Na2CdPb (space group F-43m) was studied in r2SCAN+rVV10, where its formation energy equals -0.22 eV per atom. Within r2SCAN meta-GGA, magnesium telluride (space group #216) ([001]–[110] shear strain: +2.25%) is found to have a strain energy of 1.028 meV/atom and a shearing stress (τ) of 0.432 GPa.